r2SCAN+rVV10 gives the 121Sb Mössbauer spectrum of TlSb5S8 (space group Pc) a ⟨δ⟩ relative to InSb of -5.19 mm/s.
r2SCAN+rVV10 gives the 121Sb Mössbauer spectrum of Na2Sb5O3(SCN)2F9 (space group P-1) a ⟨δ⟩ relative to InSb of -5.65 mm/s.
r2SCAN+rVV10 gives the 121Sb Mössbauer spectrum of Cd2Sb3Br (space group C2/c) a ⟨δ⟩ relative to InSb of -0.66 mm/s.
r2SCAN predicts that the 121Sb Mössbauer spectrum of Sr2Cu3AgSb4 (strontium copper silver antimonide) (space group P-4m2) has a ⟨δ⟩ relative to InSb of 0.17 mm/s.
r2SCAN+rVV10 predicts that the 121Sb Mössbauer spectrum of K3NaAg2Sb2 (potassium sodium silver antimonide) (space group Pm) has a ⟨δ⟩ relative to InSb of 1.04 mm/s.
r2SCAN predicts that the 121Sb Mössbauer spectrum of Li2SbPO2F6 (space group P1) has a ⟨δ⟩ relative to InSb of -5.92 mm/s.
r2SCAN predicts that the 121Sb Mössbauer spectrum of MnSb3(PO4)4 (space group Pm) has a ⟨δ⟩ relative to InSb of -7.80 mm/s.
r2SCAN+rVV10 gives the 121Sb Mössbauer spectrum of LaSb2 (space group Cmce) a ⟨δ⟩ relative to InSb of -0.50 mm/s.
r2SCAN+rVV10 predicts that the 121Sb Mössbauer spectrum of BaSrSb2 (barium strontium antimonide) (space group Cm) has a ⟨δ⟩ relative to InSb of 0.48 mm/s.
r2SCAN predicts that the 121Sb Mössbauer spectrum of NiRu3Sb8 (space group P2/m) has a ⟨δ⟩ relative to InSb of -0.29 mm/s.
r2SCAN+rVV10 gives the 121Sb Mössbauer spectrum of GeSbP (space group Pm) a ⟨δ⟩ relative to InSb of -2.65 mm/s.
r2SCAN predicts that the 121Sb Mössbauer spectrum of LaFePdSb2 (lanthanum iron palladium antimonide) (space group P21/m) has a ⟨δ⟩ relative to InSb of 1.19 mm/s.